Calculated properties

| compound | space group | method | result |
|---|---|---|---|
| KUI2Br8 | P-1 | r2SCAN+rVV10 | magnetisation 0.024 T |
| monoclinic VSb3P4O16 | Pm | r2SCAN+U | magnetisation 0.072 T |
| CeCrTiO6 | P42nm | r2SCAN+U | magnetisation 0.22 T |
| orthorhombic FeCu3BiY2Sr3O12 | Amm2 | r2SCAN+U | magnetisation 0.16 T |
| orthorhombic Rh2Co3 | Immm | r²SCAN | magnetisation 1.49 T; spin polarisation at Fermi level -51 % |
| CeSbOS2 | P21/m | r2SCAN+rVV10 | magnetisation 0.092 T; spin polarisation at Fermi level 88 % |
| monoclinic PaSe2S | P2_1/m | r2SCAN+rVV10 | magnetisation 0.033 T; spin polarisation at Fermi level 66 % |
| rhombohedral Mn2Rb3I8 | R-3m | r2SCAN+U+rVV10 | magnetisation 0.18 T; spin polarisation at Fermi level 100 % |
| CeBiOS2 | P4/nmm | r2SCAN+rVV10 | magnetisation 0.085 T; spin polarisation at Fermi level 79 % |
| tetragonal RuZnSr2O6 | I4/m | r²SCAN | magnetisation 0.19 T; spin polarisation at Fermi level 100 % |
| orthorhombic Fe5Sb2 | Ibam | r²SCAN | magnetisation 1.48 T; spin polarisation at Fermi level -33 % |
| tetragonal MoZrHf | I4mm | r²SCAN | magnetisation 0.14 T; spin polarisation at Fermi level 11 % |